First-principles data

Zr5TaSi4 (P4/m, tetragonal) / r²SCAN+rVV10 / D_calc 6.89 g/cm3 / energy relative to competing phases 7 meV per atom / cohesive energy E_c 6.67 eV/atom / total density of states (TDOS) at E_F 0.57 per eV per atom
CuRuO4 (Pnc2, orthorhombic) / r²SCAN+rVV10 / D_calc 6.40 g/cm3 / energy relative to competing phases 30 meV per atom / cohesive energy E_c 4.60 eV/atom / total density of states (TDOS) at E_F 0.17 per eV per atom
Ca2MgGe2 (C2/m) / r²SCAN / D_calc 3.46 g/cm3 / energy relative to competing phases 62 meV per atom / cohesive energy E_c 3.36 eV/atom / total density of states (TDOS) at E_F 0.19 per eV per atom
W54B (P4/mmm, tetragonal), without spin polarization / r²SCAN / D_calc 19.00 g/cm3 / cohesive energy E_c 7.90 eV/atom / total density of states (TDOS) at E_F 0.396 per eV per atom
YTh2 (P-3m1, trigonal) / r²SCAN+D4 / D_calc 9.52 g/cm3 / energy relative to competing phases 46 meV per atom / total density of states (TDOS) at E_F 1.06 per eV per atom
bismuthinite (Bi2S3) (Pnma, orthorhombic) / r²SCAN+rVV10 / D_calc 6.81 g/cm3 / energy relative to competing phases -83 meV per atom / cohesive energy E_c 3.30 eV/atom [experimental value: density = 6.81 g/cm³ (bismuthinite, mineral, from specific gravity), cohesive energy = 2.89 eV per atom (heats of formation)]
SrY2O (R-3m, rhombohedral) / r²SCAN / D_calc 4.45 g/cm3 / energy relative to competing phases 274 meV per atom / cohesive energy E_c 4.56 eV/atom / total density of states (TDOS) at E_F 0.26 per eV per atom
CrP (Pnma, orthorhombic) / r²SCAN / D_calc 4.95 g/cm3 / energy relative to competing phases -95 meV per atom / cohesive energy E_c 4.01 eV/atom / total density of states (TDOS) at E_F 0.21 per eV per atom [experimental value: density = 5.46 g/cm³ (MnP type, powder, direct density measurement)]
LaRuGa3 (I4mm, tetragonal) / r²SCAN+rVV10 / D_calc 7.64 g/cm3 / energy relative to competing phases 106 meV per atom / cohesive energy E_c 4.54 eV/atom / total density of states (TDOS) at E_F 0.55 per eV per atom
LuB4 (P4/mbm) / r²SCAN+rVV10 / D_calc 7.47 g/cm3 / energy relative to competing phases -88 meV per atom / cohesive energy E_c 6.57 eV/atom / total density of states (TDOS) at E_F 0.09 per eV per atom [experimental value: density = 7.52 g/cm³ (tetragonal)]
CeMo2Si2C (P4/mmm) / PBEsol / D_calc 7.17 g/cm3 / total density of states (TDOS) at E_F 0.66 per eV per atom
GeIrSe (P2_1, monoclinic) / r²SCAN / D_calc 10.55 g/cm3 / energy relative to competing phases 42 meV per atom / cohesive energy E_c 4.96 eV/atom
BiSc4Te3 (I4/mmm) / PBEsol / D_calc 6.44 g/cm3 / energy relative to competing phases 50 meV per atom / total density of states (TDOS) at E_F 0.61 per eV per atom
BaCu (P6_3/mmc, hexagonal) / vdW-DF3-opt2 / D_calc 4.88 g/cm3 / energy relative to competing phases -53 meV per atom / total density of states (TDOS) at E_F 0.54 per eV per atom
U8TiSb8Te7 (I4mm) / r²SCAN+rVV10 / D_calc 9.15 g/cm3 / energy relative to competing phases 168 meV per atom / cohesive energy E_c 4.59 eV/atom / total density of states (TDOS) at E_F 0.51 per eV per atom
CaLa2Se4 (I-42d) / r²SCAN+rVV10 / D_calc 5.75 g/cm3 / energy relative to competing phases 6 meV per atom / cohesive energy E_c 5.41 eV/atom
FeCoPt2 (P4/mmm, tetragonal) / r²SCAN / D_calc 15.36 g/cm3 / energy relative to competing phases -27 meV per atom / cohesive energy E_c 5.48 eV/atom / total density of states (TDOS) at E_F 0.42 per eV per atom
Pd14Ru2NTe16 (Amm2, orthorhombic), without spin polarization / r²SCAN / D_calc 8.82 g/cm3 / cohesive energy E_c 3.61 eV/atom / total density of states (TDOS) at E_F 0.50 per eV per atom
Rb2ZrTe3O12 (R-3m, rhombohedral) / r²SCAN / D_calc 5.06 g/cm3 / energy relative to competing phases -91 meV per atom / cohesive energy E_c 4.44 eV/atom
OsW23N48 (C222, orthorhombic) / r²SCAN / D_calc 5.67 g/cm3 / energy relative to competing phases 206 meV per atom / cohesive energy E_c 6.10 eV/atom
AgIn2SbTe2 (Cm, monoclinic) / r²SCAN / D_calc 5.71 g/cm3 / energy relative to competing phases 19 meV per atom / cohesive energy E_c 2.77 eV/atom
ZrCoSi (Pnma, orthorhombic) / r²SCAN / D_calc 6.68 g/cm3 / cohesive energy E_c 5.84 eV/atom / total density of states (TDOS) at E_F 0.448 per eV per atom
TbP5 (P2_1/m, monoclinic) / HSE06 / D_calc 4.27 g/cm3
CaMg2As2 (P-3m1) / r²SCAN / D_calc 3.41 g/cm3 / energy relative to competing phases -107 meV per atom / cohesive energy E_c 3.39 eV/atom [experimental value: density = 3.4 g/cm³ (Al2CaSi2 type, X-ray density)]